First-principles data

With r2SCAN+rVV10, we obtain for a nanosheet of CoFCl (P2$_{1}$/m, #11) (1 layer) a directional harmonic mean hole mass ⟨1/m$_{h}$*⟩⁻¹ of 5.240 m_e and a maximum site-projected spin moment of 2.634 μB.
With DFT-r2SCAN, we obtain for PbSi2Ge3 (C2221) (remark: doubtful: the gap is so narrow that the bands may be inverted) a directional harmonic mean hole mass ⟨1/m$_{h}$*⟩⁻¹ of 0.065 m_e.
Calculations on AgInS$_{2}$O$_{8}$ (C2/m, #12) with DFT-r2SCAN (remark: doubtful) yield a directional harmonic mean hole mass ⟨1/m$_{h}$*⟩⁻¹ of 4.756 m_e.
Calculations on Cd5PbS6 (C2/m) with DFT-PBEsol yield a directional harmonic mean hole mass ⟨1/m$_{h}$*⟩⁻¹ of 0.451 m_e, an isotropic shear modulus μ (Hill approximation) of 34.13 GPa, an E$_{VRH}$ of 89.33 GPa, a max. Γ phonon freq. (computed cell) of 271.8 cm^-1, a mixing energy relative to PbS and CdS in the Fm-3m structure of -2.390 meV per atom and an isotropic Poisson ratio (VRH) of 0.309.
Calculations on FrK$_{2}$Au$_{3}$Bi$_{2}$ (R-3m, #166) with DFT-r2SCAN yield a directional harmonic mean hole mass ⟨1/m$_{h}$*⟩⁻¹ of 0.312 m_e, an isotropic shear modulus μ (Hill approximation) of 9.83 GPa, an E$_{VRH}$ of 25.23 GPa, a c$_{11}$ of 28.40 GPa, a c$_{12}$ of 12.85 GPa and a c$_{13}$ of 14.84 GPa.
With DFT-HSE06, we obtain for NaAlSnPbO$_{6}$ (R3, #146) a directional harmonic mean hole mass ⟨1/m$_{h}$*⟩⁻¹ of 2.955 m_e and a mixing energy relative to NaAlPb$_{2}$O$_{6}$ and NaAlSn$_{2}$O$_{6}$ in the R3 structure of -7.526 meV per atom.
With mBEEF, we obtain for LuInI$_{6}$ (C2, #5) a directional harmonic mean hole mass ⟨1/m$_{h}$*⟩⁻¹ of 1.281 m_e.
With MS1, we obtain for BiSbSSe$_{2}$ (P2/m, #10) (remark: doubtful: the gap is so narrow that the bands may be inverted) a directional harmonic mean hole mass ⟨1/m$_{h}$*⟩⁻¹ of 0.218 m_e.
With DFT-r2SCAN, we obtain for ZnHg$_{3}$S$_{2}$Se$_{2}$ (C2, #5) (remark: doubtful: the gap is so narrow that the bands may be inverted) a directional harmonic mean hole mass ⟨1/m$_{h}$*⟩⁻¹ of 0.072 m_e.
Calculations on Au$_{3}$TaS$_{4}$ (P-43m, #215) with EV93 yield a directional harmonic mean hole mass ⟨1/m$_{h}$*⟩⁻¹ of 0.569 m_e.
With DFT (LDA), we obtain for CsTl2NbTe4 (I-42m) (remark: doubtful) a directional harmonic mean hole mass ⟨1/m$_{h}$*⟩⁻¹ of 0.539 m_e.
Calculations on MgZrO3 (Pnma) with DFT-PBEsol yield a directional harmonic mean hole mass ⟨1/m$_{h}$*⟩⁻¹ of 0.854 m_e.
With DFT-PBEsol, we obtain for Mg$_{2}$Zn$_{3}$Se$_{4}$Te (Cm, #8) a directional harmonic mean hole mass ⟨1/m$_{h}$*⟩⁻¹ of 0.400 m_e.
Calculations on Cd$_{6}$SO$_{5}$ (R3, #146) with DFT-r2SCAN yield a directional harmonic mean hole mass ⟨1/m$_{h}$*⟩⁻¹ of 0.256 m_e and a mixing energy relative to CdO and CdS in the P63mc structure of 25.38 meV per atom.
Calculations on SnB$_{2}$O$_{3}$F$_{2}$ (P31m, #157) with mBEEF yield a directional harmonic mean hole mass ⟨1/m$_{h}$*⟩⁻¹ of 1.608 m_e.
Calculations on RbLiGeF6 (P312) with PBEsol+D3 (remark: doubtful) yield a directional harmonic mean hole mass ⟨1/m$_{h}$*⟩⁻¹ of 8.164 m_e.
Calculations on ordered Sr$_{0.8}$Ca$_{0.2}$S (I4/mmm, #139) with optB88-vdW yield a directional harmonic mean hole mass ⟨1/m$_{h}$*⟩⁻¹ of 0.515 m_e.
With GLLB-SC, we obtain for a nanosheet of CaBiBS$_{4}$ (C2/m, #12) (1 layer) (remark: doubtful) a directional harmonic mean hole mass ⟨1/m$_{h}$*⟩⁻¹ of 0.594 m_e.
With TASK, we obtain for MgCdS2 (Cm) a directional harmonic mean hole mass ⟨1/m$_{h}$*⟩⁻¹ of 0.714 m_e.
Calculations on a nanosheet of W$_{2}$Mo$_{3}$S$_{9}$Se (Cm, #8) (2 layers) with r2SCAN+D3(BJ) yield a directional harmonic mean hole mass ⟨1/m$_{h}$*⟩⁻¹ of 1.020 m_e.
Calculations on Ga$_{3}$SiCP$_{2}$N (Pm, #6) with DFT-PBEsol yield a directional harmonic mean hole mass ⟨1/m$_{h}$*⟩⁻¹ of 0.370 m_e, an isotropic shear modulus μ (Hill approximation) of 80.38 GPa, an E$_{VRH}$ of 199.6 GPa, a max. Γ phonon freq. (computed cell) of 655.7 cm^-1, a mixing energy relative to Ga$_{3}$SiCN$_{3}$ and Ga$_{3}$SiCP$_{3}$ in the Pm structure of 79.87 meV per atom and an isotropic Poisson ratio (VRH) of 0.242.
With r2SCAN+rVV10+SOC, we obtain for CaCu$_{2}$GeSe$_{4}$ (I-42m, #121) (remark: doubtful) a directional harmonic mean hole mass ⟨1/m$_{h}$*⟩⁻¹ of 0.751 m_e.
With vdW-DF2, we obtain for Rb$_{3}$TcO$_{4}$ (I-42m, #121) (remark: doubtful) a directional harmonic mean hole mass ⟨1/m$_{h}$*⟩⁻¹ of 6.364 m_e.
Calculations on AsSeCl (P3m1) with rSCAN yield a directional harmonic mean hole mass ⟨1/m$_{h}$*⟩⁻¹ of 0.847 m_e.